[B2GP-PLYP-D3(BJ)//ωB97X-D3(BJ)] gaseous SiCl2BrI, name: bromodichloroiodosilane (remark: not checked against measurements): electron affinity (adiabatic) = 1.28 eV, E(neutral) − E(anion) at the anion's equilibrium geometry = 2.72 eV
[PBE0-D3(BJ)//ωB97X-D3(BJ)] gas-phase dissociation GeMe2(OMe)2 → GeMe2(OMe) + OCH3 (remark: not checked against measurements): ΔE_diss(0 K) = 3.81 eV
[PBEsol on HSE06 geometries] HfO2 in Pca21, F on O's site, charge 0, spin 1/2, on the O site with 3 Hf at a mean 2.10 Å, about C1 symmetry, nucleus: O with 4 Hf at 2.12 to 2.21 Å, 2.14 Å from the atom with the most spin (remark: this charge is never the stable one; the electron may be partly the host's own): a_iso(¹⁷O) = -5.19 MHz, anisotropic ¹⁷O hyperfine coupling constant b (A∥ = a + 2b) = -6.46 MHz, ¹⁷O quadrupole coupling constant = 0.78 MHz, ∫(ρ↑ − ρ↓) dV over the atom's Voronoi cell = 0.086 electrons
[r2SCAN+rVV10] a free-standing (0001) film of 6 cation layers cut from α (corundum, R-3c) Ga2O3, indexed on a 5.0 × 5.0 × 13.4 Å cell, with 1 H2O taken up on each face per 22 Å² cell (remark: not checked against measurements; sensitive to the arrangement of H): absolute electrostatic potential energy difference between the vacuum regions on either side of the slab = 0.01 eV, IP − IP_bare (each from the bulk valence band edge and averaged over both faces) = 0.77 eV
[r2SCAN+rVV10] hydroxylated (101) face of α-cristobalite (SiO2) bearing 4.9 Q³ silanols per nm², etch step (*O)SnF3 + HCl(g) → *OH + SnClF3(g) (HCl breaking the last Sn-O back bond; once the site has reacted with 2 HF; Sn in place of the reacting Si atom; the site also has a dative bond to *OH), 1.63 nm² surface cell (remark: the saddle covers only part of the step): Sn-Cl distance at the transition state (a bond that the reaction forms) = 3.02 Å, O-H distance at the transition state (a bond that the reaction forms) = 1.29 Å, chlorine–hydrogen separation in the transition state for the bond that breaks = 1.51 Å, Sn-O distance at the transition state (a bond that the reaction breaks, shortest of 3) = 2.05 Å, Sn-O distance at the transition state (a bond that the reaction breaks, longest of 3) = 2.30 Å, transition-state imaginary frequency ν‡ (lower limit) = 578 1/cm
[r2SCAN+rVV10//rev-vdW-DF2] reaction CH3C(CH2)CHC(CH2)(CH3)O* → dmpd* + O* on Ru(10-15), dmpd: 2,4-dimethylpentadienyl (remark: the same calculation in rev-vdW-DF2 missed its lab check): activation energy from the adsorbed reactant = 0.70 eV
[rev-vdW-DF2] the reaction BH* → B* + H* on Mo(110) precovered with 23.2 B per nm², 1.12 nm² cell: B–H distance in the transition state, breaking bond = 1.56 Å, ν_imag of the transition state (magnitude, slab frozen) = 367 1/cm, net adsorbate charge at the transition state from Bader analysis = -0.48 e, ZPE difference between transition state and initial state = -0.07 eV
[DFT (r2SCAN)] amorphous InGaZnO4, O atom (bonded to 2 In and 2 Ga; 2.66 Å from the defect) at an O vacancy holding two H (charge 0; as two H on metals; the missing O was bonded to 3 In and 1 Zn; nearest metals In at 2.1 Å, In at 2.3 Å, Zn at 2.3 Å, In at 2.4 Å and Zn at 2.9 Å) (remark: such values missed their lab check; a learned potential made the glass; includes a lasting rearrangement of the glass): ¹⁷O C_Q = 1.77 MHz, EFG asymmetry parameter η = 0.50
[r2SCAN+rVV10] La–Y co-doped polar o-phase HfO2 (Pca2_1) with La on 6.25% and Y on 6.25% of cation sites, compensated by vacancies on 3.12% of O sites, fully relaxed Hf28La2Y2O62 supercell, one special quasi-random structure (remark: not checked against measurements): orientationally averaged ε∞ = 4.63
[RPBE at r2SCAN's lattice] 4H-SiC in P63mc, C-Cl pair (C_Si–Cl_C), 4H polytype, charge +3, Cs symmetry, local vibrational mode: the highest of 4 (remark: may lie within the host's longitudinal optical band): ω_harm = 1011 1/cm
[rev-vdW-DF2] β-Si3N4(0001) (NH2: 6.0 nm⁻², NH: 6.0 nm⁻²), band of the N-H stretch of hydrogen-bonded NH bonded to two Si (the lower in wavenumber of 2 such; one mode per cell) at the reacting site after the step N-H* + SiMe3Cl → N-SiMe2Cl* + CH4, cell area 1.5 nm² (remark: such values missed their lab check in r2SCAN+rVV10; the product may have lower forms): harmonic vibrational wavenumber ν̃ = 3045 1/cm
[rev-vdW-DF2] CH2OH* dissociation to CHOH* + H* on Ni-terminated δ-Ni2Si(100) (cell axes ordered b < a < c) (remark: not checked against measurements): surface reaction energy ΔE, each adsorbate in its own cell = 0.27 eV
[RPBE//rev-vdW-DF2] dissociation of adsorbed SiH2F2 into adsorbed SiH2F and an adsorbed F atom on Si-terminated IrSi(011) (axes b < a < c) (remark: the path may rise further; only an estimate, as no saddle converged): apparent activation barrier, referenced to the gas-phase reactant = 0.92 eV
[rev-vdW-DF2] reaction Al(EtCp)I* → AlI* + (EtCp)* on Al/Ir-terminated IrAl(110) (remark: this method missed its lab check): activation energy from the adsorbed reactant = 0.27 eV
[r2SCAN + a Boltzmann size-effect model] hexagonal YNi4B in P6/mmm, (11-20) surface orientation, in-plane transport direction orthogonal to [0001], no grain boundaries, purely diffuse surface scattering (remark: not checked against measurements; its bulk resistivity comes from a calculation that missed its lab check): thin-film resistivity at 295 K and 5 nm thickness = 55.6 μΩ·cm, thin-film resistivity at 295 K and 10 nm thickness = 42.4 μΩ·cm, thin-film resistivity at 295 K and 20 nm thickness = 35.2 μΩ·cm
[PBEsol ΔSCF on r2SCAN+rVV10 geometries] clean (110)-oriented RuAl surface, Al atom (bonded to 2 C and Cl, and to 2 Ru and Al of the surface) of intact adsorbed AlMe2Cl, adsorbed at a surface density of 1.00 × 10¹⁴ per cm² (remark: its lab check passed, but had no case like this; at best metastable, as a reacted form is lower): EB(Al 2p3/2) − EB(substrate Al 2p3/2) = 1.22 eV
[DFT (PBEsol)] O interstitial in a stack of monoclinic HfO2(010) between two TiN(001) electrodes with 3.7 more O per nm², separation of 1.7 Å from the electrode's top atomic plane facing interface 1, areal concentration 9.4×10¹³ cm⁻² (remark: one site in one model): electron transfer to the electrode from the defect (QTAIM/Bader), number of electrons = -0.96, charge state of the O atom by Bader charge partitioning = -1.14 e
[optB88-vdW//rev-vdW-DF2] Ni(CH2CHCH2)Cp adsorbed on Ni(111) (remark: the same calculation in rev-vdW-DF2 missed its lab check): formation energy (against Ni(CH2CHCH2)Cp(g)) = -1.03 eV, formation energy relative to Ni(s), CH4(g) and H2(g) = 8.77 eV
[hybrid DFT (HSE06)] orthorhombic Li4La3Ge4 in Immm, r²SCAN geometry, a < b < c setting: average Fermi velocity = 5.26 ×10⁵ m/s
[hybrid DFT (HSE06)] anatase TiO2 in I41/amd, vacancy of Ti, charge -1, spin 1/2, about Cs symmetry, nucleus: O with 1 O at 1.31 Å and 2 Ti at 2.01 to 2.23 Å, 1.31 Å from the atom with the most spin (remark: this charge is never the stable one; the state is in doubt): a_iso(¹⁷O) = -41.1 MHz, anisotropic ¹⁷O hyperfine coupling constant b (A∥ = a + 2b) = -75.6 MHz, ¹⁷O quadrupole coupling constant = -12.9 MHz, EFG asymmetry parameter η = 0.55, ∫(ρ↑ − ρ↓) dV over the atom's Voronoi cell = 0.420 electrons, Ns↑ − Ns↓ in the atom's PAW sphere = 0.007 electrons
[rev-vdW-DF2] cyclo[CH2CH2CH2CH2CH2CH2CHCH]_ads → cyclo[CH2CH2CH2CHCH2CH2CHCH]_ads + H_ads at the iridium (211) surface: C–H distance in the transition state, breaking bond = 1.49 Å, ν_imag of the transition state (magnitude, slab frozen) = 558 1/cm, net adsorbate charge at the transition state from Bader analysis = -0.02 e, ZPE difference between transition state and initial state = -0.18 eV
[scalar-relativistic MP2] two-atom system of uncharged V and I in free space, pair energy minus the sum of the isolated-atom energies, lowest state found (remark: not checked against measurements): interaction potential at an internuclear distance of 1.5 Å = 22.06 eV, interaction potential at an internuclear distance of 1.6 Å = 13.84 eV, interaction potential at an internuclear distance of 1.8 Å = 4.120 eV, interaction potential at an internuclear distance of 2 Å = -0.289 eV
[r2SCAN with semicore states] In-Ga-O in the amorphous phase (In:Ga at. ratio 1:5), Ga atom (bonded to 5 O at 1.89 to 2.14 Å), pristine, quenched model 2 (remark: such values missed their lab check; a learned potential made the glass): ⁷¹Ga NMR quadrupolar coupling parameter C_Q = -22.3 MHz
[optB88-vdW//rev-vdW-DF2] CO2* → CO* + O* on the Ni/Si-terminated NiSi(010) surface (lattice parameters b < a < c) (remark: the same calculation in rev-vdW-DF2 missed its lab check): activation energy from the adsorbed reactant = 0.49 eV, apparent activation barrier, referenced to the gas-phase reactant = -0.57 eV
[rev-vdW-DF2//r2SCAN+rVV10] Ge(001)-(2×1):H surface, apart from the reacting sites, reaction Si2H6(g) → Si2H5* + H* (dissociative adsorption) at the two atoms of one dimer (bare Ge and bare Ge), 2.56 nm² surface cell (remark: r2SCAN+rVV10 missed its lab check on barriers): activation energy from the adsorbed state = 0.61 eV, relative energy of the transition state (zero = separated reactants) = 0.16 eV, reverse barrier height Eb,rev = 1.56 eV, maximum uphill energy along the reaction pathway, from any state to any later one = 0.61 eV
[PBEsol + Boltzmann transport with a constant mean free path] tetragonal Mo3B2 in P4/mbm, relaxed using the r2SCAN functional (remark: the same calculation in r2SCAN missed its lab check): ordinary RH (B ∥ a, B → 0, 295 K) = -1.36 ×10⁻¹⁰ m³/C, 295 K low-field ordinary Hall coefficient (B along c, electrons negative, holes positive) = -0.966 ×10⁻¹⁰ m³/C, ordinary Hall effect (OHE) coefficient averaged over orientations at 295 K (weak field, negative for electrons) = -1.23 ×10⁻¹⁰ m³/C
[B2GP-PLYP-D3(BJ)//ωB97X-D3(BJ)] gas-phase dissociative ionization e⁻ + ZnMe(vinyl) → ZnMe + C2H3⁺ + 2 e⁻ (remark: not checked against measurements): thermochemical threshold Eth(0 K) = 12.04 eV
[hybrid DFT (HSE06)] Si2N2O in Cmc21, vacancy of O next to a vacancy of Si, charge -1, spin 1/2, about C1 symmetry, nucleus: N with 2 Si at 1.63 Å, 3.05 Å from the atom with the most spin (remark: the sign means little, as η is near 1): ¹⁴N nuclear quadrupole coupling constant = 0.89 MHz, EFG asymmetry parameter η = 0.93
[LAK on r2SCAN geometries] amorphous In-Ga-Zn oxide (In:Ga:Zn = 2:2:1), Ga atom (bonded to 4 O at 1.82 to 1.89 Å), defect-free, quenched sample 6 (remark: such values missed their lab check; a learned potential made the glass): ⁷¹Ga NMR quadrupolar coupling parameter C_Q = 12.7 MHz
[LAK on r2SCAN geometries] amorphous multicomponent oxide with In, Ga and Zn cations in a mole ratio of 3:2:1, In atom (bonded to 5 O and 1 H; to 6 O without the defect; 1.79 Å from the defect) at an O vacancy holding one H (charge -1; as H on metal; the missing O was bonded to 2 In and 2 Ga; nearest metals In at 2.0 Å, In at 2.3 Å, Ga at 2.3 Å, Ga at 2.3 Å and In at 2.9 Å) (remark: such values missed their lab check, which had only other elements; a learned potential made the glass; it may ionize in a larger cell; metals trap two of the electrons, and in HSE06 such forms are almost never as stable as charge +1): indium-115 quadrupolar coupling C_Q = -160 MHz
[r2SCAN on r2SCAN+rVV10 geometries] clean α-Al2O3(0001) surface, C atom (in C4H12NSi; bonded to 3 H and Si; C-Si 1.84 Å) of the adsorbed product of the step SiMe2(NMe2)2 → SiMe2(NMe2)* + NMe2*, adsorbed at a surface density of 0.73 × 10¹⁴ per cm² (remark: the product may have lower forms): Bader charge on C in the ground state = -0.85 e, Bader charge of C with the core hole (hole charge included) = -1.48 e, adsorbate's uptake of Bader electrons in response to core ionisation (overstates the charge transfer) = 0.11
[ωB97X-D3(BJ)] gaseous Ge(OMe)4, name: tetramethoxygermane: Ge(center)–O(ligand) distance = 1.753 Å, smallest O–Ge–O bond angle = 107 deg, ∠(O–Ge–O)_max = 114 deg